Simulation summary

Crystal & Case & Functional & Remark & Result \\
\hline
methylated a-SiO$_{2}$ representing SiOCH, with surface densities of 2.8 nm⁻² for Si-CH$_{3}$ and 1.4 nm⁻² for OH & reaction O-H* + Ru(acac)3 → O-Ru(acac)2* + Hacac (Ru(acac)3 = tris(acetylacetonato)ruthenium) at a full inhibitor layer of (dimethylamino)trimethylsilane (bound by SiMe3(NMe2) + H* → SiC3H9* + C2H7N; 0.7 per nm²), 10 Pa gas pressure, 1.45 nm² cell & transition-state theory on optB88-vdW//r²SCAN+rVV10 & not checked against measurements; an unconfirmed saddle; crowded by its periodic images; one patch of a glass that a learned potential made; the separated products may be too high; the slab may have a lower form; with estimated vibrations & log10 of the net turnover frequency in s⁻¹ at 150 °C, neglecting competing reactions -12.4; log10 of the net turnover frequency in s⁻¹ at 250 °C, neglecting competing reactions -8.4; log10 of the net turnover frequency in s⁻¹ at 350 °C, neglecting competing reactions -7.0 \\
amorphous HfO$_{2}$ film surface with an areal OH density of 6.7/nm² & reaction O-H* + Mo(PhEt)2 → O-Mo(PhEt)(PhEt·H)* (Mo(PhEt)2 = bis(ethylbenzene)molybdenum), 10 Pa gas pressure, 1.19 nm² cell & transition-state theory on optB88-vdW//r²SCAN+rVV10 & r2SCAN+rVV10 missed its lab check on sticking probabilities; a lower path may exist; crowded by its periodic images; one patch of a glass that a learned potential made; the product can fall back, so it assumes a further step that takes 1 s & log10 of the net turnover frequency in s⁻¹ at 150 °C, neglecting competing reactions -5.8; log10 of the net turnover frequency in s⁻¹ at 250 °C, neglecting competing reactions -5.4; log10 of the net turnover frequency in s⁻¹ at 350 °C, neglecting competing reactions -6.9; log10 of the net turnover frequency in s⁻¹ at 450 °C, neglecting competing reactions -8.1 \\
bare Cu(111) surface & reaction Ta(NtBu)(NMe2)3 → Ta(NtBu)(NMe2)2* + NMe2* (Ta(NtBu)(NMe2)3 = (tert-butylimido)tris(dimethylamido)tantalum) at a full inhibitor layer of butanethiol (bound by BuSH → C4H9S* + ½ H2; 6.1 per nm²), less one molecule per cell,, 10 Pa gas pressure, 1.48 nm² cell & transition-state theory on r²SCAN+rVV10 & not checked against measurements; a product has no bond to the surface, and might desorb; a surface atom is drawn up, over an unknown barrier; an inhibitor lifts off the surface, over an unknown barrier; an unconfirmed saddle; includes a rearrangement of the surface; the inhibitors move aside, over an unknown barrier; the product can fall back, so it assumes a further step that takes 1 s; with estimated vibrations & log10 of the net turnover frequency in s⁻¹ at 150 °C, neglecting competing reactions -37.8; log10 of the net turnover frequency in s⁻¹ at 250 °C, neglecting competing reactions -33.7; log10 of the net turnover frequency in s⁻¹ at 350 °C, neglecting competing reactions -30.8 \\
clean TiN(100) surface & reaction Ru(acac)2(CO)2 → C12H13O6Ru* + H* (by C-H scission, with the H going to the surface's N; Ru(acac)2(CO)2 = bis(acetylacetonato)dicarbonylruthenium) at a full inhibitor layer of aniline (bound by aniline → C6H6N* + ½ H2; 4.5 per nm²), 10 Pa gas pressure, 1.78 nm² cell & transition-state theory on rev-vdW-DF2//r²SCAN+rVV10 & not checked against measurements; from a constrained structure, not a true saddle; the final products' energy is unknown; with estimated vibrations & log10 of the net turnover frequency in s⁻¹ at 150 °C, neglecting competing reactions -49.5; log10 of the net turnover frequency in s⁻¹ at 250 °C, neglecting competing reactions -41.1; log10 of the net turnover frequency in s⁻¹ at 350 °C, neglecting competing reactions -35.3 \\